[r²SCAN] Au1 I5 K2 [C2/m]: volume = 43 Å³ per atom
[GGA-PBEsol] Al1 Ga1 In1 P3 [Cc]: volume = 22 Å³ per atom
[r²SCAN] Cu4 Na1 S4 [P-3m1]: volume = 17 Å³ per atom
[MACE-MPA-0 (machine-learned potential)] IrNiRu2Cu2 [C2/m]: volume = 13 Å³ per atom